Simulation summary

## MgGe(SO4)3 [R3c]
r²SCAN results
EFG V$_{zz}$ (Mg): 0.033 ×10²¹ V/m²
η of the EFG at Mg: 0.00
Mg NQCC (absolute value): 0.159 MHz
highest Mg NQR frequency: 0.048 MHz
EFG V$_{zz}$ (Ge): -0.92 ×10²¹ V/m²
η of the EFG at Ge: 0.00